r2SCAN predicts that InIrZr6 in No. 148 has a unscreened plasma energy of free electrons of 3.11 eV, a least unscreened plasma energy over polarisations of 2.79 eV, a lowest plasmon of 15.87 eV, a plasmonic quality −ε1/ε2 at 633 nm of 0.18, a sunlight absorbed by an opaque piece of 39 % and a daylight through a 10 nm film of 21 %. r2SCAN+rVV10 gives SbScTe in No. 139 a unscreened plasma energy of free electrons of 3.56 eV, a least unscreened plasma energy over polarisations of 0.64 eV, a lowest plasmon of 16.41 eV, a sunlight absorbed by an opaque piece of 45 %, a daylight through a 10 nm film of 28 % and a width of hyperbolic range of 0.61 eV. r2SCAN gives La2MgRhSr in No. 123 a unscreened plasma energy of free electrons of 3.06 eV, a least unscreened plasma energy over polarisations of 2.55 eV, a lowest plasmon of 10.11 eV, a plasmonic quality −ε1/ε2 at 633 nm of 0.21, a sunlight absorbed by an opaque piece of 43 % and a daylight through a 10 nm film of 33 %. r2SCAN gives BaMg6Zn2 in No. 123 a unscreened plasma energy of free electrons of 5.49 eV, a least unscreened plasma energy over polarisations of 4.80 eV, a lowest plasmon of 10.48 eV, a plasmonic quality −ε1/ε2 at 633 nm of 0.87, a sunlight absorbed by an opaque piece of 22 % and a daylight through a 10 nm film of 21 %. r2SCAN+rVV10 gives AuBa2Pd3Sb4 in No. 115 a unscreened plasma energy of free electrons of 4.05 eV, a least unscreened plasma energy over polarisations of 2.95 eV, a lowest plasmon of 11.96 eV, a plasmonic quality −ε1/ε2 at 633 nm of 0.26, a sunlight absorbed by an opaque piece of 44 % and a daylight through a 10 nm film of 46 %. r2SCAN gives V2Mn3Si in Cmmm a unscreened plasma energy of free electrons of 3.39 eV, a least unscreened plasma energy over polarisations of 2.69 eV, a lowest plasmon of 17.87 eV, a sunlight absorbed by an opaque piece of 48 %, a daylight through a 10 nm film of 21 % and a width of hyperbolic range of 0.00 eV. r2SCAN gives B3C2La2 in No. 65 a unscreened plasma energy of free electrons of 4.26 eV, a least unscreened plasma energy over polarisations of 3.67 eV, a lowest plasmon of 13.34 eV, a sunlight absorbed by an opaque piece of 53 %, a daylight through a 10 nm film of 39 % and a width of hyperbolic range of 0.00 eV. r2SCAN gives BIn2Pd6 in No. 225 a unscreened plasma energy of free electrons of 4.28 eV, a plasmonic quality −ε1/ε2 at 633 nm of 0.65, a sunlight absorbed by an opaque piece of 36 %, a daylight through a 10 nm film of 28 % and a mean interband ε2 from 800 to 2500 nm of 40. r2SCAN gives Cr4HfV in No. 216 a unscreened plasma energy of free electrons of 4.42 eV, a lowest plasmon of 10.35 eV, a plasmonic quality −ε1/ε2 at 633 nm of 0.01, a sunlight absorbed by an opaque piece of 36 %, a daylight through a 10 nm film of 9 % and a mean interband ε2 from 800 to 2500 nm of 34. r2SCAN predicts that Cu6MgZr2 in No. 191 has a unscreened plasma energy of free electrons of 4.78 eV, a least unscreened plasma energy over polarisations of 4.17 eV, a lowest plasmon of 13.96 eV, a plasmonic quality −ε1/ε2 at 633 nm of 0.69, a sunlight absorbed by an opaque piece of 33 % and a daylight through a 10 nm film of 31 %. r2SCAN predicts that RuScSn4 in No. 140 has a unscreened plasma energy of free electrons of 2.46 eV, a least unscreened plasma energy over polarisations of 2.29 eV, a lowest plasmon of 15.32 eV, a sunlight absorbed by an opaque piece of 44 %, a daylight through a 10 nm film of 18 % and a width of hyperbolic range of 0.00 eV. r2SCAN predicts that Sr2PdAuGa4 in Amm2 has a unscreened plasma energy of free electrons of 4.49 eV, a least unscreened plasma energy over polarisations of 3.73 eV, a lowest plasmon of 12.22 eV, a plasmonic quality −ε1/ε2 at 633 nm of 0.53, a sunlight absorbed by an opaque piece of 39 % and a daylight through a 10 nm film of 38 %. r2SCAN predicts that Au5Ca4Ge2 in No. 10 has a unscreened plasma energy of free electrons of 3.86 eV, a least unscreened plasma energy over polarisations of 3.48 eV, a lowest plasmon of 11.48 eV, a plasmonic quality −ε1/ε2 at 633 nm of 0.73, a sunlight absorbed by an opaque piece of 41 % and a daylight through a 10 nm film of 40 %. r2SCAN gives Mo2RuSi in No. 71 a unscreened plasma energy of free electrons of 5.77 eV, a least unscreened plasma energy over polarisations of 3.81 eV, a lowest plasmon of 23.66 eV, a sunlight absorbed by an opaque piece of 41 %, a daylight through a 10 nm film of 14 % and a width of hyperbolic range of 0.00 eV. r2SCAN predicts that AgPt2Zn in No. 166 has a unscreened plasma energy of free electrons of 7.31 eV, a least unscreened plasma energy over polarisations of 7.02 eV, a plasmonic quality −ε1/ε2 at 633 nm of 0.54, a sunlight absorbed by an opaque piece of 32 %, a daylight through a 10 nm film of 34 % and a width of hyperbolic range of 0.00 eV. r2SCAN predicts that In3Li13 in No. 227 has a unscreened plasma energy of free electrons of 2.33 eV, a lowest plasmon of 10.30 eV, a plasmonic quality −ε1/ε2 at 633 nm of 2.6, a sunlight absorbed by an opaque piece of 26 %, a daylight through a 10 nm film of 54 % and a mean interband ε2 from 800 to 2500 nm of 69. r2SCAN predicts that Mg5RhIn2 in I4/mmm has a unscreened plasma energy of free electrons of 6.42 eV, a least unscreened plasma energy over polarisations of 6.20 eV, a lowest plasmon of 12.44 eV, a plasmonic quality −ε1/ε2 at 633 nm of 1.1, a sunlight absorbed by an opaque piece of 23 % and a daylight through a 10 nm film of 22 %. r2SCAN gives Ni3AgSi6 in R-3m a unscreened plasma energy of free electrons of 5.11 eV, a least unscreened plasma energy over polarisations of 2.55 eV, a lowest plasmon of 18.89 eV, a sunlight absorbed by an opaque piece of 45 %, a daylight through a 10 nm film of 23 % and a width of hyperbolic range of 0.00 eV. r2SCAN+rVV10 gives CuFr2O2 in No. 139 a unscreened plasma energy of free electrons of 1.45 eV, a least unscreened plasma energy over polarisations of 0.52 eV, a lowest plasmon of 1.02 eV, a width of clear window above plasmon of 3.18 eV, a plasmonic quality −ε1/ε2 at 633 nm of 0.28 and a sunlight absorbed by an opaque piece of 78 %. r2SCAN gives CuPt5Zn4 in No. 123 a unscreened plasma energy of free electrons of 7.13 eV, a least unscreened plasma energy over polarisations of 6.82 eV, a plasmonic quality −ε1/ε2 at 633 nm of 0.30, a sunlight absorbed by an opaque piece of 34 %, a daylight through a 10 nm film of 27 % and a width of hyperbolic range of 0.00 eV. r2SCAN gives CrMo5V4 in No. 123 a unscreened plasma energy of free electrons of 7.11 eV, a least unscreened plasma energy over polarisations of 6.64 eV, a lowest plasmon of 11.20 eV, a plasmonic quality −ε1/ε2 at 633 nm of 0.08, a sunlight absorbed by an opaque piece of 33 % and a daylight through a 10 nm film of 15 %. r2SCAN predicts that ScZn3 in Cmcm has a unscreened plasma energy of free electrons of 4.47 eV, a least unscreened plasma energy over polarisations of 3.90 eV, a lowest plasmon of 13.25 eV, a plasmonic quality −ε1/ε2 at 633 nm of 0.18, a sunlight absorbed by an opaque piece of 39 % and a daylight through a 10 nm film of 22 %. r2SCAN gives Nb4CoNi in I422 a unscreened plasma energy of free electrons of 3.50 eV, a lowest plasmon of 10.03 eV, a plasmonic quality −ε1/ε2 at 633 nm of 0.21, a sunlight absorbed by an opaque piece of 35 %, a daylight through a 10 nm film of 16 % and a width of hyperbolic range of 0.00 eV. r2SCAN predicts that LaMg12 in No. 139 has a unscreened plasma energy of free electrons of 4.16 eV, a least unscreened plasma energy over polarisations of 3.40 eV, a lowest plasmon of 10.71 eV, a plasmonic quality −ε1/ε2 at 633 nm of 1.3, a sunlight absorbed by an opaque piece of 23 % and a daylight through a 10 nm film of 22 %.